DFT results

FeOsIrGe (F-43m) by r2SCAN meta-GGA -> net magnetic moment 1.11 μB/atom
silicon ditelluride (No. 72) by r²SCAN+rVV10 -> net magnetic moment 0.00 μB/atom
SrTi2N3 (No. 71) by DFT (PBEsol) -> net magnetic moment 0.00 μB/atom
RbLa15Ge6Te12 (P-31m) by r2SCAN meta-GGA -> net magnetic moment 0.00 μB/atom
Sc2Mg13Si (No. 11) by r2SCAN meta-GGA -> net magnetic moment 0.00 μB/atom
Ho2V2O7 pyrochlore by HSE06 hybrid DFT (remark: 4f moments left out) -> net magnetic moment 0.18 μB/atom
Hg3CdSe4 (No. 31) by r²SCAN+rVV10 -> net magnetic moment 0.00 μB/atom
SmPd2Pb (No. 51) by r2SCAN meta-GGA (remark: 4f moments left out) -> net magnetic moment 0.00 μB/atom
Li2LaOs2O7 (No. 36) by r2SCAN meta-GGA -> net magnetic moment 0.00 μB/atom
Hf24Si7PoO64 (No. 5) by r2SCAN meta-GGA -> net magnetic moment 0.00 μB/atom
ZnHf2N3 (No. 160) by r2SCAN meta-GGA -> net magnetic moment 0.00 μB/atom
SnGeF6 (P1) by r²SCAN+rVV10 -> net magnetic moment 0.00 μB/atom
VS (P63/mmc) by r²SCAN+rVV10 -> net magnetic moment 0.00 μB/atom
Ti5Ru2O2 (No. 139) by r2SCAN meta-GGA -> net magnetic moment 0.00 μB/atom
BaCaZn2Ga2O7 (Pna21) by r2SCAN meta-GGA -> net magnetic moment 0.00 μB/atom
yttrium oxybromide (No. 12) by r2SCAN meta-GGA -> net magnetic moment 0.00 μB/atom